DFT results

[r2SCAN+rVV10] galena (PbS) [Fm-3m], interstitial As: Bader charge of the As atom (defect charge +1) = 0.29 e, Bader charge of the As atom (defect charge -1) = -0.30 e
[r2SCAN+rVV10] AlN(000-1) under H coverage, neutral As atom on N's site, H on three of every four top atoms, 1.00 nm² cell (remark: includes a rearrangement of the surface; charges from the smooth valence density): Bader charge of the As atom (in the top atomic layer (a covered site)) = -1.17 e, Bader charge of the As atom (in the top atomic layer (a threefold site)) = -2.08 e, Bader charge of the As atom (in the third atomic layer) = -2.19 e, Bader charge of the As atom (in the fifth atomic layer) = -2.20 e
[r2SCAN+rVV10] BiSbTe3 [No. 10], As_i, ordered phase of the alloy: Bader charge of the As atom (defect charge +3) = 0.21 e, Bader charge of the As atom (defect charge -1) = -0.32 e
[r²SCAN] zinc-blende ZnS [F-43m], interstitial As: Bader charge of the As atom (defect charge +2) = 0.54 e, Bader charge of the As atom (defect charge +1) = 0.28 e, Bader charge of the As atom (defect charge -1) = -0.36 e